SOGGA predicts that tetragonal In2SnS (space group I-42d, #122) has a lowest optical phonon at the zone centre (negative if imaginary) of 34.05 cm⁻¹.

PET-OMAD-S (machine-learned potential) predicts that orthorhombic Rb2AuCl (space group Cmcm, #63) (uniaxially strained by +2.4% along [010]) has a lowest optical phonon at the zone centre (negative if imaginary) of 20.95 cm⁻¹.